* wurtzite AlN (P63mc), Li on Al's site next to O on N's site, charge +1, spin 1, about Cs symmetry, nucleus: Al with 4 N at 1.87 to 1.92 Å, 1.92 Å from the atom with the most spin, mean of 2 alike: HSE06 (remark: the isotropic part lacks core polarization) ²⁷Al isotropic hyperfine coupling constant -11.9 MHz, b(²⁷Al) = (A_∥ − A_iso)/2 0.98 MHz
* α-cristobalite SiO2(101) with 4.9 single silanols per nm², reaction In-O-H* + SiCl4 → In-O-SiCl3* + HCl (next cycle's ligand exchange; following O-H* + InMe3 → O-InMe2* + CH4 and then O-InMe2* + H2O → O-InMe(OH)* + CH4 and then O-InMe(OH)* + H2O → O-In(OH)2* + CH4; the grafted In is bonded to one O and one OH of the surface), 1.63 nm² cell: r2SCAN+rVV10 (remark: not checked against measurements; other bonds change too; the starting surface has a lower form) reaction energy from separated reactants to separated products -0.53 eV, pre-desorption reaction energy E_rxn (vs. separated reactants) -1.03 eV, gaseous product desorption energy 0.50 eV
* α-Al2O3 (R-3c), point defect Pt_i, spin-polarized, total moment 0 μB at charge state +4 and 1 μB at charge state +3: HISS (remark: the same atoms are lower as another defect; an unsure charge correction) mass-weighted atomic displacement between the relaxed +4 and +3 charge states 1.63 amu^½ Å, largest atom displacement on changing charge state, +4/+3 0.20 Å
* clean GaN(000-1)-(2×2) surface with Ga adatoms, reaction Zn(C2H5)2(g) → ZnC2H5* + C2H5* (dissociative adsorption; ZnC2H5 goes to the N rest atom and C2H5 to the Ga adatom) at an adatom and the nearest rest atom (bare Ga and bare N), 1.05 nm² surface cell: r2SCAN+rVV10 bond distance of the new Zn-N bond in the product state 1.85 Å, bond distance of the new C-Ga bond in the product state 1.96 Å
* amorphous Ga-Zn oxide (Ga:Zn = 1:1), Zn atom (bonded to 3 O and 1 H; to 4 O without the defect; 1.82 Å from the defect) at an O vacancy holding two H (charge 0; as two H on metals; the missing O was bonded to 1 Ga and 2 Zn; nearest metals Ga at 1.8 Å, Zn at 2.0 Å, Zn at 2.1 Å, Zn at 2.8 Å and Zn at 3.7 Å): LAK on r2SCAN geometries (remark: such values missed their lab check; a learned potential made the glass) ⁶⁷Zn NQCC (C_Q) -23.0 MHz
* the gas-phase dissociative ionization e⁻ + NbO(OH)(OiPr)2 → Nb(OH)(OiPr)2 + O⁺ + 2 e⁻: r2SCAN-D4//ωB97X-D3(BJ) (remark: not checked against measurements; a ground state's spin is unsure) 0 K thermochemical threshold energy 21.80 eV
* CH3C(CH)O adsorbed on Pt(111): rev-vdW-DF2 (remark: this method missed its lab check) formation energy referenced to gas-phase CH4, H2O and H2 2.70 eV
* Zr diffusion along the Σ13 (320)[001] symmetric tilt grain boundary in fcc Cu: r2SCAN (remark: this method missed its lab check) energy barrier for migration along [001] of the pair formed by Zr on a Cu site and a Cu vacancy 1.44 eV, energy barrier for migration along [2-30] of the pair formed by Zr on a Cu site and a Cu vacancy 2.14 eV, zirconium interstitial or interstitialcy migration barrier in the [001] direction 1.83 eV
* polar orthorhombic (Pca21) HfO2 with Y on 6.25% of the cation sites and compensating vacancies on 1.56% of the O sites, (111) film at -3% biaxial strain, one quasi-random Hf30Y2O63 cell, uniform polarization reversal with the polar and spacer layers swapping roles: PBEsol (remark: not checked against measurements) activation barrier for ferroelectric switching 44.9 meV per formula unit, reaction energy of polarization switching, E_final − E_initial, without dopant rearrangement 19.6 meV per formula unit, half the switched polarization along c 54.6 μC cm⁻²
* AuAl2 (Fm-3m), chemical (antisite) disorder, long-range order parameter S = 0.00, with 1 fully ordered and 0 fully disordered: PBEsol (remark: the lattice partly rebuilt itself on relaxing; a cell changed shape, which a film might not allow; not fully relaxed) N(E_F) 0.31 states/(eV atom), energy per atom relative to the perfect crystal 0.274 eV atom⁻¹
* ferroelectric orthorhombic HfO2, Si_Hf-Ti_Hf, charge -3, spin 3/2, about C1 symmetry, nucleus: Hf with 7 O at 2.09 to 2.19 Å, 3.91 Å from the atom with the most spin: DD-PBE0 on HSE06 geometries (remark: hardly checked against measurements for such a metal; a state with opposed spins is lower; the ground state is unsure; the electron may be partly the host's own; the isotropic part lacks core polarization) isotropic component of the ¹⁷⁷Hf hyperfine tensor 3.84 MHz, ¹⁷⁷Hf anisotropic hyperfine parameter b (A∥ = a + 2b) 0.19 MHz
* H adatom on Ir(211) precovered with 9.1 H atoms per nm², surface cell area 1.09 nm²: rev-vdW-DF2 shortest H–Ir bond length between adsorbate and surface 1.80 Å
* Ni2Al3 (P-3m1), Bi migration by the vacancy mechanism, starting from Bi on Ni's site and a vacancy of Ni, whose lowest pair has Bi moved to Al's site: r2SCAN (remark: this method missed its lab check; an upper bound) extrinsic diffusion activation energy (fixed vacancy concentration) 1.21 eV
* monolayer H-MoTe2 on a polar α-In2Se3-type Ga2Te3 monolayer, 2×2 on √3×√3 cells, rotated by 30°, the polar layer strained to fit: r2SCAN+rVV10 (remark: not checked against measurements) biaxial strain of the α-In2Se3-type Ga2Te3 layer -0.24 %, magnitude of the electrostatic potential difference between the vacua on either side of a lone α-In2Se3-type Ga2Te3 layer on this lattice 0.884 V, biaxial strain of the H-MoTe2 layer 0.00 %
* Al7BN8 (Cm), point defect W_B, ordered alloy: r2SCAN shortest W–N separation, defect charge -1 2.14 Å, displacement of W from the lattice site in charge state -1 0.31 Å
* solid BiGa(tBu)3(Et)3, molecular crystal, space group P21/c, 4 formula units per primitive cell: rev-vdW-DF2 mean distance between bonded gallium and carbon atoms 2.054 Å, mean distance between bonded bismuth and carbon atoms 2.283 Å, mean distance between bonded bismuth and gallium atoms 2.948 Å, shortest C···H contact between neighbouring molecules 2.76 Å, shortest nonbonded H...H distance between molecules 2.23 Å, shortest nonbonded C...C distance between molecules 3.72 Å
* post-reaction complex for the gas-phase ligand metathesis SnCl2 + Al(C2H5)3 → Sn(C2H5)Cl + Al(C2H5)2Cl, 2S+1 = 1: PW6B95-D3(BJ)//ωB97X-D3(BJ) (remark: not checked against measurements) 298 K enthalpy referenced to the isolated reactants -149.2 kJ mol⁻¹
* a-In–Ga–Zn–O with cation ratio In:Ga:Zn = 1:3:6, O atom (bonded to 4 Zn; 3.91 Å from the defect) at interstitial H (charge -1; as H on metal; nearest metals Zn at 1.7 Å, Ga at 1.7 Å, Zn at 2.5 Å, Zn at 2.9 Å and Zn at 3.1 Å): HSE06 on r2SCAN geometries (remark: such values missed their lab check; a learned potential made the glass; usually not the lowest form at this charge) ¹⁷O C_Q 2.40 MHz
* 4H-SiC (P63mc), interstitial As: r2SCAN (remark: the spin is unsure; a lower state may be missing; the guest may have taken a host atom's site) number of singly occupied orbitals in the +1 charge state 2
* tetragonal BaTiO3 (P4mm), point defect Ca_Ba: HSE06 (remark: the perfect host is probably unstable at 0 K) lowest stable charge state 0.00 e
* TiSi (Pnma), point defect K_Si: optB86b-vdW on r2SCAN geometries (remark: not checked against measurements) heat of solution of potassium (references: bulk K and bulk Si) 6.50 eV
* aqueous [Ti(C2O4)2(H2O)3] complex, pentagonal bipyramidal, singlet, ligand bound by 4 carboxyl O; ligand, in any protonation state: oxalate: B3LYP-D4/C-PCM with no outer waters highest harmonic vibrational frequency 3812 1/cm
* N on O's site with added H near the interface of amorphous Al2O3 on amorphous InGa3Zn2O8, 0.2 Å into the amorphous InGa3Zn2O8 from interface 1: TASK (remark: one site in one model; a metastable level in HSE06; the passivant doesn't stay bonded at the defect; a nearby site is lower; a lower state of another sort isn't counted; includes a wider rearrangement of the stack; an unsure charge correction; its depth differs with its charge; the same calculation in HSE06 missed its lab check) E_t − E_v (+4/+3), a-InGa3Zn2O8 1.25 eV
* θ-TaN(0001) with 1 ML NH on the bulk-continuation N sites, reaction N-TaCl4* + H → N-TaCl3* + HCl (ligand's removal by a hydrogen atom; following N-H* + TaCl5 → N-TaCl4* + HCl; the grafted Ta is bonded to one N of the surface), 0.89 nm² surface cell: RPBE//r2SCAN+rVV10 (remark: not checked against measurements; a structure isn't fully relaxed; its electronic state is in doubt; other bonds change too) E_b,rev referenced to the adsorbed products 2.97 eV
* am-InGaZnO4, O atom (bonded to 3 In and 1 Zn; to 4 In without the defect; 3.22 Å from the defect) at an O vacancy (charge +2; the missing O was bonded to 1 In and 2 Zn; nearest metals Zn at 2.0 Å, In at 2.2 Å, Zn at 2.4 Å, Ga at 2.7 Å and Ga at 2.7 Å): r2SCAN (remark: such values missed their lab check; a learned potential made the glass) ¹⁷O C_Q 3.53 MHz, quadrupolar asymmetry parameter η_Q 0.43
* InGaZnO4 (space group R3m) with 1% F substitution on the O sublattice (4.9×10²⁰ cm⁻³), Ga and Zn in separate layers, periodic neutral dopants, site beside 1 Ga and 3 Zn, undoped r2SCAN lattice, site symmetry 3m, no SOC: r2SCAN (remark: not checked against measurements; another form is close in energy, and other methods may prefer it) doped-to-undoped band velocity ratio at the Fermi surface, corrected for supercell band folding 1, spectral weight of the unfolded band at the Fermi surface 99 %, F-projected weight of the band at E_F 0.3 %, projected weight of the undoped band on the atom to be replaced, at the Fermi surface 0.5 %
* gas-phase dissociative electron attachment e⁻ + BMe2(OCH2CF3) → BMe2 + OCH2CF3⁻: CCSD(T)//ωB97X-D3(BJ) (remark: not checked against measurements) 0 K thermochemical threshold energy 3.46 eV
* TaAl3 (I4/mmm), D022 structure, in uniaxial strain normal to (110), lateral lattice held: PBEsol true stress σ at a tensile strain of 1.2% 3.66 GPa, true stress σ at a tensile strain of 3% 8.41 GPa, true stress σ at a tensile strain of 6% 14.7 GPa, true stress σ at a tensile strain of 9% 19.2 GPa, true stress σ at a tensile strain of 12% 22.3 GPa, true stress σ at a tensile strain of 15% 24.4 GPa
* am-Ga2O3, O atom (neighbours Ga at 1.84 Å (which has 4 O), Ga at 1.85 Å (4 O), Ga at 2.13 Å (5 O)), pristine, quenched model 7, 1 eV broadening, energies calibrated against the measured ZnO peak: r2SCAN with a full core hole (remark: not checked against measurements; a learned potential made the glass) σ_peak (O K-edge absorption, 1st of 3 peaks) 1.18 Mb, X-ray absorption cross-section σ at the 2nd of 3 O K-edge peaks 0.89 Mb, O K-edge XANES intensity at the top of peak 3 of 3 (as a cross section) 0.44 Mb
* (111)-oriented polar orthorhombic Hf0.5Zr0.5O2 (space group Pca2_1) between short-circuited (0001)-oriented ruthenium electrodes, 6 cation planes, ordered alloy, hcp Ru strained to fit the film, single-domain abrupt model, P vs cubic fluorite, top-interface electrode layer of Pt instead of Ru, P↑ toward the top: r2SCAN+rVV10 (remark: not checked against measurements) electric field in the film perpendicular to the interfaces (positive in the polarisation direction) 1.9 MV/cm
* bare Ti(0001) surface, ordered monolayer of the amine C4H11N (R-NH2 → RNH2*, R = butyl), packing density 3.85 molecules/nm², 2 per supercell: rev-vdW-DF2 (remark: this kind of calculation missed its lab check; r2SCAN+rVV10's magnetism here may be an artefact; such tilts were far too large; without spin, though the layer may be magnetic) mean tilt angle θ of the tails relative to the surface normal 57.5 deg
* Si, point defect Ag_Si, charge +1, spin 1, about Cs symmetry, nucleus: Ag with 4 Si at 2.47 to 2.54 Å, part of the defect, 2.49 Å from the atom with the most spin: r2SCAN on HSE06 geometries (remark: transition-metal guests' couplings missed their lab check; the ground state is unsure; the orbital term is left out, and may be large) b(¹⁰⁷Ag) (A∥ = a + 2b) 8.14 MHz